Calculated properties

O-site N in amorphous Ga-Zn mixed oxide ([Ga]:[Zn] = 5:1), Ga–O bond distances of 1.87, 1.93 and 1.95 Å at this oxygen site before the defect is introduced
functional: HSE06 (relaxed in HSE06)
remark: a learned potential made the glass; not checked against measurements, and a related check on crystals missed; the RPA puts such levels lower in energy; one site in one model
(1+/1−) charge transition level below the CBM: 1.43 eV

interstitial O in amorphous In-Zn oxide (In:Zn = 5:1), at a site where it rests at charge 0 as a peroxide ion, with O bonded to Zn at 1.95 Å, In at 2.36 Å, and O bonded to Zn at 2.12 Å, In at 2.15 Å
functional: HSE06 (relaxed in HSE06)
remark: a learned potential made the glass; not checked against measurements, and a related check on crystals missed; one site in one model
(0/1−) charge transition level below the CBM: -0.15 eV
(1−/2−) charge transition level below the CBM: 0.82 eV
(0/2−) charge transition level above the VBM: 1.65 eV
(0/1−) charge transition level above the VBM: 2.13 eV
(1−/2−) charge transition level above the VBM: 1.16 eV

interstitial O in amorphous In-Ga-Zn oxide (In:Ga:Zn = 1:4:1), at a site where it rests at charge 0 as a peroxide ion, with O bonded to Ga at 1.92 Å, Ga at 1.95 Å, and O bonded to Zn at 2.07 Å, In at 2.25 Å
functional: r2SCAN
remark: a learned potential made the glass; not checked against measurements, and a related check on crystals missed; a single hole may be bound too weakly; one site in one model
(0/1−) charge transition level below the CBM: 1.17 eV
(1−/2−) charge transition level below the CBM: 1.20 eV
(0/1−) charge transition level above the VBM: 0.91 eV
(1−/2−) charge transition level above the VBM: 0.88 eV

N on O's site in amorphous Ga-Zn oxide (Ga:Zn = 1:1), at an O site originally bonded to Ga at 1.88 Å, Ga at 1.88 Å, Ga at 1.97 Å
functional: DD-PBE0
remark: a learned potential made the glass; not checked against measurements, and a related check on crystals missed; a single hole may be bound too weakly; one site in one model
(1+/0) charge transition level below the CBM: 2.31 eV
(0/1−) charge transition level below the CBM: 1.87 eV
(1+/0) charge transition level above the VBM: 2.13 eV
(0/1−) charge transition level above the VBM: 2.57 eV

O_i defect in amorphous In-Ga-Zn oxide, cation ratio In:Ga:Zn = 10:1:1, site relaxing to a peroxide at q = 0, d(O–In) = 2.13, 2.20 Å on the first O and 2.14, 2.29, 2.47 Å on the second
functional: HISS
remark: a learned potential made the glass; not checked against measurements, and a related check on crystals missed; a single hole may be bound too weakly; one site in one model
(0/1−) charge transition level below the CBM: 0.95 eV
(1−/2−) charge transition level below the CBM: 1.36 eV
(0/1−) charge transition level above the VBM: 2.05 eV
(1−/2−) charge transition level above the VBM: 1.64 eV

Cl on O's site in amorphous InGaZnO4 (cooled at 270 K/ps), at an O site originally bonded to Ga at 1.82 Å, Ga at 1.84 Å, In at 2.31 Å
functional: HSE06 (relaxed in HSE06)
remark: a learned potential made the glass; not checked against measurements; one site in one model; may include the glass's own relaxation; includes a lasting rearrangement of the glass
(1+/1−) charge transition level below the CBM: -0.18 eV

self-trapped-hole peroxide center with net charge +2 in amorphous In-Zn mixed oxide ([In]:[Zn] = 2:1), at most a few Å from an O site at E_VBM, starting coordination 4 × Zn (r = 1.89, 1.90, 1.94, 2.02 Å)
functional: r2SCAN
remark: a learned potential made the glass; not checked against measurements, and a related check on crystals missed; one site in one model; the holes would rather be in the valence band
(2+/0) charge transition level below the CBM: 0.98 eV
(2+/0) charge transition level above the VBM: -0.09 eV

single O₂ molecule in an interstitial position in amorphous 1:3 In-Zn oxide, at a site beside a void where it rests at charge 0 as a triplet O2 molecule, with O bonded to Zn at 2.36 Å, and O bonded to Zn at 2.31 Å
functional: HISS
remark: a learned potential made the glass; not checked against measurements, and a related check on crystals missed; one site in one model; includes a lasting rearrangement of the glass
(0/2−) charge transition level below the CBM: 1.30 eV
(0/1−) charge transition level below the CBM: 1.57 eV

nitrogen incorporated in place of oxygen in an amorphous oxide of In, Ga and Zn in the atomic ratio 2:2:1, site: O, original bonds: O–Ga 1.83 Å, O–Ga 1.87 Å, O–In 2.19 Å
functional: DD-PBE0
remark: a learned potential made the glass; not checked against measurements, and a related check on crystals missed; a single hole may be bound too weakly; one site in one model
(1+/0) charge transition level below the CBM: 1.35 eV
(0/1−) charge transition level below the CBM: 1.13 eV
(1+/0) charge transition level above the VBM: 2.22 eV
(0/1−) charge transition level above the VBM: 2.44 eV

N on O's site in amorphous In-Ga oxide (In:Ga = 1:1), at an O site originally bonded to Ga at 1.90 Å, Ga at 1.92 Å, In at 2.24 Å
functional: r2SCAN
remark: a learned potential made the glass; not checked against measurements, and a related check on crystals missed; a single hole may be bound too weakly; one site in one model; may include the glass's own relaxation
(0/1−) charge transition level below the CBM: 0.64 eV
(0/1−) charge transition level above the VBM: 0.96 eV

V_O in amorphous Ga-Zn-O (Ga:Zn = 2:1 at. ratio), 168-atom supercell, sample 4
functional: HSE06
remark: a learned potential made the glass; not checked against measurements; the RPA puts such levels lower in energy
energy of the conduction band minimum relative to the (+2/0) transition level, between each charge state's most favourable site: 0.36 eV

nitrogen incorporated in place of oxygen in an amorphous oxide of In, Ga and Zn in the atomic ratio 3:1:1, O site, original bond lengths Ga–O 1.86 Å, Zn–O 2.06 Å, In–O 2.34 and 2.48 Å
functional: DD-PBE0
remark: a learned potential made the glass; not checked against measurements, and a related check on crystals missed; one site in one model
(1+/1−) charge transition level below the CBM: 0.64 eV
(1+/1−) charge transition level above the VBM: 2.44 eV